Simulation summary

CrMn$_2$Si (Fm$\bar{3}$m, No. 225), manganese-site cobalt, 1/16 substitution
functional: r2SCAN
unit cell dimension a: 5.546 angstrom
average bond length at the dopant site (8 nearest neighbors): 2.423 angstrom
volume change per atom: -0.165 %

PbBrI (Pnma)
functional: PBEsol
cell volume per atom: 33 Å3/atom

Hf$_2$Fe$_3$Sn (P6$_3$/mmc, No. 194), neutral hafnium vacancy, simulation box of 36 atoms
functional: mBEEF
mean density of states in a window of roughly ±0.4 eV centred on E$_F$: 0.629 states/eV per atom
spin polarization ratio near the Fermi energy: -23.99 %
maximum local spin moment: 2.229 Bohr magnetons

perovskite calcium tin oxide(100), 11.4 Å slab
functional: HSE06
calculated bandgap: 3.2 eV
measured: bulk CaSnO3 (orthorhombic perovskite, Pnma): band gap = 4.4 eV

B5PAs3Sb (R3m), (11-20) surface, 5.1 Å film
functional: MS-PBEl
remark: doubtful: it includes the strain energy of another functional's geometry
surface energy per unit area: 1.3 J m⁻²

RuI$_3$ (ruthenium(III) iodide) (P$\bar{3}$1m, No. 162), isolated sheet, 2L
functional: rVV10
mean density of states in a window of roughly ±0.2 eV centred on E$_F$: 1.122 states/eV per atom
maximum local spin moment: 0.000 Bohr magnetons

Mg$_2$Sc$_2$Zr(001) (I4/mmm, No. 139), 11.0 Å slab
functional: HSE06
work function: 3.0 eV

hexagonal YGaO$_3$ (P6$_3$cm, No. 185), yttrium-site titanium (site 1 of 2), 1/6 substitution
functional: r2SCAN0
calculated widest gap in the density of states around E$_F$: 3.064 eV
cell spin magnetic moment: 1 Bohr magnetons
maximum local spin moment: 0.903 Bohr magnetons

Pt2SnSi2 (P63/mmc), Ga substituting for Sn, 1 in 8
functional: HSE06
remark: doubtful: it includes the strain energy of another functional's geometry
ΔE$_{sub}$: -0.2 eV

Sc3Sn5 (P-62m)
functional: r2SCAN
E$_f$: -0.4 eV atom⁻¹

BaIrNiZn(11$\bar{2}$0) (R3m, No. 160), 8.5 Å slab
functional: PBEsol
surface energy per unit area: 1.3 J m⁻²

Au$_2$Cu(001) (I4/mmm, No. 139), 11.0 Å slab
functional: AM05
work function: 4.9 eV

scheelite-type YVO4 (I41/a), neutral V vacancy, 24-atom cell
functional: r2SCAN
average outward relaxation of the first-neighbor shell around the defect: 0.174 angstrom
maximum displacement of a host atom from its unrelaxed position: 0.230 angstrom

KNbO$_3$ (potassium niobium oxide) (Pm, No. 6)
functional: HSE06
calculated widest gap in the density of states around E$_F$: 2.914 eV
calculated energy of the lowest unoccupied state relative to the highest occupied state: 2.914 eV

V$_2$NAs(11$\bar{2}$0) (P6$_3$/mmc, No. 194), 4.6 Å slab
functional: PBEsol
surface energy per unit area: 1.8 J m⁻²

In3Al2Sb5 (R3m), (11-20) surface, 4.5 Å film
functional: PET-OMat-S (machine-learned potential)
surface energy per unit area: 0.3 J m⁻²

chalcopyrite copper indium diselenide, indium-site tungsten, 1/10 substitution
functional: EV93
cell spin magnetic moment: 1.071 Bohr magnetons
maximum local spin moment: 0.768 Bohr magnetons

Y$_8$C$_3$N (R$\bar{3}$m, No. 166)
functional: PBEsol
bulk modulus K: 69 GPa

Ca$_3$La$_4$(101) (I4/mmm, No. 139), 11.1 Å slab
functional: r2SCAN+D3(BJ)+SOC
mean density of states in a window of roughly ±0.2 eV centred on E$_F$: 1.342 states/eV per atom

Ba$_2$Zr$_6$O$_{13}$ (C2/m, No. 12), neutral lithium interstitial defect, simulation box of 42 atoms
functional: HISS
mean density of states in a window of roughly ±0.4 eV centred on E$_F$: 0.095 states/eV per atom

Sr3Ga2As4 (C2/c)
functional: r2SCAN
unit cell dimension a: 13.55 angstrom
b: 10.52 angstrom
cell length c: 6.832 angstrom

ordered WS$_{1.5}$Se$_{0.5}$ (P3m1, No. 156), neutral hydrogen interstitial defect, simulation box of 24 atoms
functional: LDA
remark: doubtful
cell spin magnetic moment: 0.000 Bohr magnetons
maximum local spin moment: 0.000 Bohr magnetons

ordered In$_{0.5}$Al$_{0.5}$BN$_2$ (Pm, No. 6)
functional: PBE0
calculated widest gap in the density of states around E$_F$: 4.206 eV
calculated energy of the lowest unoccupied state relative to the highest occupied state: 4.206 eV

Au$_3$Ag$_{12}$In (P4/mmm, No. 123), neutral gold vacancy (site 1 of 2), 32-atom cell, chemical potentials of the pure elements
functional: SevenNet-0 (machine-learned potential)
defect formation energy: 0.9 eV

Nb$_4$NiInC$_2$(11$\bar{2}$0) (P$\bar{6}$m2, No. 187), 6.2 Å slab
functional: r2SCAN
mean density of states in a window of roughly ±0.2 eV centred on E$_F$: 0.620 states/eV per atom

Sc$_2$SbAsS$_6$ (Pm, No. 6)
functional: r2SCAN+D3(BJ)
cell volume per atom: 22 Å3/atom

La$_2$Ni$_4$P$_3$(100) (I$\bar{4}$m2, No. 119), 7.9 Å slab
functional: HSE06
mean density of states in a window of roughly ±0.2 eV centred on E$_F$: 0.427 states/eV per atom

Ag4Ga4TeSSe6 (P1)
functional: PET-OMat-S (machine-learned potential)
max. Γ phonon freq. (computed cell): 343.3 cm^-1

ordered Mg$_{0.25}$Cd$_{0.75}$S$_{0.25}$Se$_{0.75}$(010) (Cm, No. 8), 6.4 Å slab
functional: HSEsol
calculated bandgap: 2.9 eV

ZrRhAs(010) (Pnma, No. 62), 7.8 Å slab
functional: r2SCAN
avg. NN distance r$_{NN}$: 2.530 angstrom
slab thickness d between the centres of the outermost atoms: 6.425 angstrom
min. internuclear distance: 2.381 angstrom

ordered MoS$_{0.5}$Se$_{0.5}$Te (C2/m, No. 12)
functional: r2SCAN+D3(BJ)
remark: doubtful
average electron effective mass: 0.68 m₀

In3Bi3S8 (R-3m), Pb substituting for In (6-fold site), 1 in 6
functional: TM
remark: doubtful: it includes the strain energy of another functional's geometry
ΔE$_{sub}$: -0.3 eV